Meep, on r2SCAN+rVV10 gives SeSn3Te2 (P-3m1) a wire-grid polarizer extinction ratio at 193 nm of 14.0 dB and a transmittance of the wire-grid polariser at a wavelength of 193 nm of 25 %.

r2SCANh gives Ag2HgS2Se2Sn (C2) an average volume per atom of 26.2 Å3/atom.